| compound | space group | functional | share of the lattice thermal conductivity that is tunnelling between modes in r2SCAN with dispersion forces at 300 K [%] | ratio of the best direction's lattice thermal conductivity to the worst's at 300 K by the Boltzmann equation in r2SCAN | lattice thermal conductivity in its worst direction at 300 K by the Boltzmann equation in r2SCAN [W/(m K)] | mean width of the phonons, as a share of their frequency, in r2SCAN with dispersion forces at 300 K [%] | mean lattice thermal conductivity at 300 K by the Boltzmann equation in r2SCAN [W/(m K)] |
|---|---|---|---|---|---|---|---|
| Hg2ZnTe3 | Cc | Boltzmann equation in r2SCAN+rVV10 | 16.24 | 1.33 | 0.51 | 6.3 | 0.61 |
| In2Te2S | Imm2 | Boltzmann equation in r2SCAN+rVV10 | 1.51 | 2.57 | 1.72 | 2.0 | 2.93 |
| InAl2P3 | Cc | Boltzmann equation in r2SCAN+rVV10 | 0.48 | 1.21 | 21.52 | 0.5 | 24.27 |
| Ag2Ga2TeSe3 | C2 | Boltzmann equation in r2SCAN+rVV10 | 18.86 | 1.17 | 0.61 | 5.4 | 0.64 |